| crystal | space group | system | theory | remark | formation energy E_f [eV] |
|---|---|---|---|---|---|
| HfSn3S8 | Cm | neutral Sn_i defect, 24-atom supercell, referenced to the pure elements | r2SCAN | doubtful: it includes the strain energy of another functional's geometry | 0.65 |